Calculated properties

Calculations on MgFe6P4 (P-6m2) with HSE (remark: doubtful: the average over energy may be far from the value at the Fermi level itself, and can even change the other way) yield a density of states within about 0.4 eV of the Fermi level of 0.317 states/eV per atom.